Simulation summary

[HSE06+rVV10 on r2SCAN+rVV10 geometries] single Pb atom on suspended single-layer 1T-SnS2 with one V_S in the top face, adsorption from the upper side, 47 sheet atoms per supercell: HOMO level, with the atom-side vacuum level as zero = -5.93 eV, LUMO energy relative to the vacuum level on the atom's side = -4.64 eV
[r2SCAN on HSE06 geometries] alpha-alumina, tantalum interstitial, +1 charge state, S = 1, near-S6 symmetry: total net spin on aluminum atoms = 0.12 electrons, total net spin on oxygen atoms = 0.57 electrons, total net spin on tantalum atoms = 1.31 electrons
[RPBE on r2SCAN geometries] Zn_Ta substitutional defect in amorphous Ta39Al14N47, site-averaged (remark: not checked against measurements; a learned potential made the glass; only 2 sites gave a value; sites were chosen for an easy hop of the host's atom): solute–vacancy binding energy for an adjacent Ta vacancy (positive = attraction) = -0.03 eV, vacancy exchange barrier with a neighboring Ta vacancy = 0.26 eV, activation energy offset from tantalum self-diffusion by vacancy hopping (migration energy difference minus vacancy binding energy) = -1.67 eV
[PBE0-D3(BJ)//ωB97X-D3(BJ)] gas-phase ion-pair formation e⁻ + ScCl2(NMe2) → ScCl(NMe2)⁺ + Cl⁻ + e⁻ (remark: not checked against measurements): thermochemical onset at 0 K = 7.80 eV